Within LDA, As substituting for Si in fluorite-type CoSi2 (Fm-3m) (1 in 16) (remark: doubtful: it includes the strain energy of another functional's geometry) is found to have a substitution energy E$_{sub}$ of 0.9 eV.

Within PBE+D3(BJ), the point defect Br$_\text{Se}$ in permingeatite (Cu$_3$SbSe$_4$) (on 1 of 16 sublattice sites) (remark: doubtful: it includes the strain energy of another functional's geometry) is found to have a substitution energy E$_{sub}$ of -0.4 eV.

The point defect Hg$_\text{Zn}$ (next to 4 S) in tetragonal ordered ZnS$_{0.8}$Se$_{0.2}$ (I$\bar{4}$, #82) (on 1 of 15 sublattice sites) was studied in GGA-PBE, where its substitution energy E$_{sub}$ equals 1.4 eV.

Within GGA-PBEsol, the point defect In$_\text{Al}$ in Nb$_2$AlC MAX phase (P6$_3$/mmc, #194) (on 1 of 8 sublattice sites) is found to have a substitution energy E$_{sub}$ of 0.4 eV.

Ti substituting for In in KInTe2 (I4/mcm) (1 in 8) was studied in LDA (remark: doubtful: it includes the strain energy of another functional's geometry), where its substitution energy E$_{sub}$ equals 0.0 eV.

Within GGA-PBE, the point defect Mn$_\text{Ga}$ in hexagonal GaN (P6$_3$mc, #186) (biaxial ε$_∥$ = +4.5% on (0001), doping level 1/18) is found to have a substitution energy E$_{sub}$ of 1.4 eV.

Within rev-vdW-DF2, Ti substituting for Nb in NbWSe3Te (P3m1) (1 in 4) (remark: doubtful: it includes the strain energy of another functional's geometry) is found to have a substitution energy E$_{sub}$ of -0.5 eV.

Within rev-vdW-DF2, the point defect Zr$_\text{Bi}$ in rhombohedral SnBiSbTe$_4$ (R3m, #160) (on 1 of 4 sublattice sites) is found to have a substitution energy E$_{sub}$ of -1.0 eV.

Within GGA-PBEsol, the point defect Zn$_\text{Ga}$ in tetragonal ordered Ga$_{0.5}$Al$_{0.5}$P (P$\bar{4}$m2, #115) (on 1 of 8 sublattice sites) (remark: doubtful) is found to have a substitution energy E$_{sub}$ of 1.0 eV.

The point defect Se$_\text{Te}$ (site 3 of 3) in a sheet of ordered HfTe$_{1.5}$S$_{1.5}$ (at an equibiaxial in-plane strain of +1%, 1 of every 12 replaced) was studied in GGA-PBE (remark: doubtful: it includes the strain energy of another functional's geometry), where its substitution energy E$_{sub}$ equals -0.5 eV.

The point defect Ge$_\text{Al}$ (next to 8 Al, 1 Nb and 3 Ti) in monoclinic TiNbAl$_6$ (C2/m, #12) (on 1 of 18 sublattice sites) was studied in PW91 (remark: doubtful: it includes the strain energy of another functional's geometry), where its substitution energy E$_{sub}$ equals 0.2 eV.

Within PET-OMat-S (machine-learned potential), the point defect Sb$_\text{Sn}$ in trigonal Sn$_2$GeSe$_6$ (P$\bar{3}$m1, #164) (on 1 of 8 sublattice sites) (remark: doubtful: it includes the strain energy of another functional's geometry) is found to have a substitution energy E$_{sub}$ of 0.6 eV.

The point defect P$_\text{S}$ (site 3 of 5) in trigonal Zn$_6$S$_5$Se (P3m1, #156) (on 1 of 20 sublattice sites) was studied in vdW-DF-cx (remark: doubtful: it includes the strain energy of another functional's geometry), where its substitution energy E$_{sub}$ equals 2.5 eV.

The point defect Si$_\text{Ga}$ (site 2 of 3) in monoclinic In$_2$Ga$_3$PAs$_4$ (Cm, #8) (on 1 of 9 sublattice sites) was studied in LDA (remark: doubtful: it includes the strain energy of another functional's geometry), where its substitution energy E$_{sub}$ equals 1.1 eV.

Within GGA-PBEsol, the point defect As$_\text{P}$ (site 2 of 3) in monoclinic TaNbMo$_4$P$_6$ (Cm, #8) (on 1 of 12 sublattice sites) is found to have a substitution energy E$_{sub}$ of 0.9 eV.

Within GGA-PBEsol, the point defect Al$_\text{Si}$ (site 1 of 4) in monoclinic TiTaSi$_4$ (C2, #5) (on 1 of 20 sublattice sites) is found to have a substitution energy E$_{sub}$ of -0.2 eV.

Within PET-OMat-S (machine-learned potential), the point defect Sb$_\text{Pd}$ in tetragonal K$_2$PdCl$_4$ (P4/mmm, #123) (on 1 of 4 sublattice sites) is found to have a substitution energy E$_{sub}$ of 0.2 eV.

The point defect Mg$_\text{Ga}$ (site 5 of 5) in triclinic Ga$_5$AlSb$_6$ (P1, #1) (on 1 of 10 sublattice sites) was studied in PET-OMat-S (machine-learned potential), where its substitution energy E$_{sub}$ equals 0.2 eV.

Within LDA, the point defect As$_\text{Se}$ in trigonal Hf$_3$S$_4$Se$_2$ (P$\bar{3}$m1, #164) (on 1 of 8 sublattice sites) (remark: doubtful: it includes the strain energy of another functional's geometry) is found to have a substitution energy E$_{sub}$ of 2.1 eV.

Li substituting for Cd in zinc-blende CdTe (F-43m) (1 in 16) was studied in rev-vdW-DF2 (remark: doubtful: it includes the strain energy of another functional's geometry), where its substitution energy E$_{sub}$ equals -0.3 eV.

The point defect Br$_\text{Te}$ in hexagonal ordered GaTe$_{0.5}$Se$_{0.5}$ (P$\bar{6}$m2, #187) (on 1 of 8 sublattice sites) was studied in PBE+D3(BJ), where its substitution energy E$_{sub}$ equals -0.1 eV.

The point defect P$_\text{S}$ (next to 3 Nb) in hexagonal NbWS$_4$ (P$\bar{6}$m2, #187) (on 1 of 16 sublattice sites) was studied in PBE+D3(BJ), where its substitution energy E$_{sub}$ equals 2.2 eV.

The point defect Zr$_\text{Ti}$ (site 1 of 2) in orthorhombic ordered Hf$_{0.25}$Ti$_{0.75}$N (Cmmm, #65) (on 1 of 12 sublattice sites) was studied in GGA-PBEsol, where its substitution energy E$_{sub}$ equals 0.2 eV.

The point defect Ga$_\text{Cd}$ (next to 6 Se) in trigonal Cd$_3$SSe$_2$ (P$\bar{3}$m1, #164) (on 1 of 12 sublattice sites) was studied in GGA-PBE, where its substitution energy E$_{sub}$ equals 0.0 eV.

Within PET-OMAD-S (machine-learned potential), Bi substituting for Ti in ZrTi2N3 (C2/m) (1 in 10) is found to have a substitution energy E$_{sub}$ of 7.6 eV.

The point defect Cd$_\text{Au}$ (site 1 of 3) in monoclinic Au$_5$CuSn$_6$ (C2/m, #12) (on 1 of 15 sublattice sites) was studied in r2SCAN+SOC (remark: doubtful: it includes the strain energy of another functional's geometry), where its substitution energy E$_{sub}$ equals 0.6 eV.

The point defect C$_\text{N}$ (next to 1 Ge and 2 Si) in tetragonal ordered Ge$_{0.5}$Si$_{2.5}$N$_4$ (I$\bar{4}$, #82) (on 1 of 16 sublattice sites) was studied in PBE+D3(BJ) (remark: doubtful: it includes the strain energy of another functional's geometry), where its substitution energy E$_{sub}$ equals 2.8 eV.

The point defect Hg$_\text{Ag}$ (9-fold site) in rhombohedral Ag$_5$O$_6$I (R$\bar{3}$c, #167) (on 1 of 10 sublattice sites) was studied in MACE-MPA-0 (machine-learned potential), where its substitution energy E$_{sub}$ equals 0.1 eV.

Within GGA-PBEsol, the point defect Zn$_\text{Ga}$ (site 3 of 4) in trigonal InGa$_2$N$_3$ (P3m1, #156) (on 1 of 12 sublattice sites) (remark: doubtful) is found to have a substitution energy E$_{sub}$ of 2.3 eV.

The point defect As$_\text{Ge}$ (site 1 of 7) in monoclinic ordered Ge$_{0.7}$Si$_{0.3}$ (Cm, #8) (on 1 of 21 sublattice sites) was studied in SevenNet-l3i5 (machine-learned potential), where its substitution energy E$_{sub}$ equals 0.3 eV.

Within SevenNet-l3i5 (machine-learned potential), the point defect O$_\text{N}$ (next to 5 Sc and 1 Y) in tetragonal YSc$_2$N$_3$ (I4/mmm, #139) (on 1 of 15 sublattice sites) is found to have a substitution energy E$_{sub}$ of -3.2 eV.

Within PBE+D3(BJ), Sb substituting for Se (site 1 of 4) in TaWS2Se2 (P3m1) (1 in 12) is found to have a substitution energy E$_{sub}$ of 1.6 eV.